First-principles data

Task: estimate the vdW-DF2 result for Al3ScN4 in No. 6 ((100) biaxial strain, ε∥ = +3%, ε⊥ = 0).
Answer: energy relative to the unstrained cell 25.29 meV/atom and mean in-plane stress, positive in tension 10.76 GPa